DFT results

When Fm-3m Co2FeAl(110) on I-42d CuInS2(110) is calculated with r2SCAN+rVV10 (remark: this method failed a lab check: work of separation), the work of separation is 1.83 J/m².